First-principles data

Compound	Symmetry	Functional	Elastic tensor component C44 [GPa]	Largest local magnetic moment (spin contribution) [Bohr magnetons]	Hill-averaged Poisson ratio
Cu2RuBr6	#148	rVV10	7.21	0.736	0.344